Simulation summary

antipolar orthorhombic Pbca Hf0.5Zr0.5O2 with a gallium cation fraction of 12.5% and a compensating oxygen-vacancy concentration of 3.12% of O sites, clamped to the polar phase's (001) plane at +2% biaxial strain, in its own lowest orientation, one quasi-random Hf14Zr14Ga4O62 cell | r2SCAN+rVV10 | mean q_B(Ga): 2.00 e | mean q_B(Hf): 2.72 e | mean q_B(Zr): 2.68 e | mean q_B(O): -1.35 e